First-principles data

According to DD-PBE0 on HSE06 geometries, a Ti substitutional on Al adjacent to an Y substitutional on Al in wurtzite AlN (charge 0, spin 1/2, about Cs symmetry, nucleus: Al with 4 N at 1.84 to 1.91 Å, 3.22 Å from the atom with the most spin, mean of 2 alike) has an aluminum-27 nuclear quadrupole coupling eQV_zz/h of 3.60 MHz and a spin density integrated over the atom's Voronoi cell of 0.004 electrons.